Simulation summary

Formula & Space group & Functional & Remark & Heat of formation [eV/atom] \\
\hline
orthorhombic GeSn2C2 & Imm2, no. 44 & rev-vdW-DF2 & - & 0.9 \\
monoclinic Ag3In3SnSb & Pm, no. 6 & PET-MAD-S 1.6 (machine-learned potential) & - & 0.0 \\
trigonal In3NPAs & P3m1, no. 156 & revPBE & - & 0.0 \\
monoclinic TaNbSe5 & Pm, no. 6 & DFT (LDA) & doubtful: it includes the strain energy of another functional's geometry & -0.4 \\
orthorhombic In2GaAl4Sb7 & Imm2, no. 44 & DFT-PBE & - & -0.1 \\
cubic CaP6 & Pm-3m, no. 221 & MACE-MPA-0 (machine-learned potential) & - & 0.5 \\
monoclinic CrPtTe4 & P2/m, no. 10 & DFT (LDA) & doubtful: it includes the strain energy of another functional's geometry & -0.2 \\
orthorhombic perovskite CsCaI3 & - & revPBE & doubtful: it includes the strain energy of another functional's geometry & -1.8 \\